Simulation summary

PBEsol gives RbNa2TeF [#123] a B0 of 26 GPa.

PBEsol gives SrAg2Se2 [#164] a B0 of 57 GPa.

PET-OMat-S (machine-learned potential) predicts that BaSrPd2Ga2Sn4 [#38] has a B0 of 55 GPa.

PBEsol predicts that Zn4Se3Te [#160] has a B0 of 60 GPa.

HSE06 predicts that CrW2 [#12] has a B0 of 310 GPa.

MACE-MPA-0 (machine-learned potential) predicts that Ba10MgCd [#139] has a B0 of 12 GPa.

SevenNet-l3i5 (machine-learned potential) gives TaMn3Ge2C2 [#156] a B0 of 177 GPa.

MACE-MPA-0 (machine-learned potential) predicts that Ba2AlAu [#38] has a B0 of 23 GPa.